Compound  Space group  System  Functional  Result
tetragonal platinum(II) sulfide  -  ε_biax = +3% in the (100) plane, all other strains zero  rev-vdW-DF2  energy relative to the unstrained structure 36.24 meV/atom; mean in-plane normal stress in the tension-positive convention 9.399 GPa
AgNiSi4  P4/mmm  (001) biaxial strain, ε = -3%  DFT (PBEsol)  V/N 15.2 Å^3/atom